First-principles data

We ran vdW-DF3-opt1 on the neutral point defect Zn_{La} in LaAg2Zn (R-3m) (32-atom simulation cell) and found that its density of states within about 0.4 eV of the Fermi energy is 0.589 states/eV per atom. When Sc4IrCoNi2 (R-3m) is calculated with BLYP (remark: doubtful: it includes the strain energy of another functional's geometry), the enthalpy of formation is -0.7 eV per atom.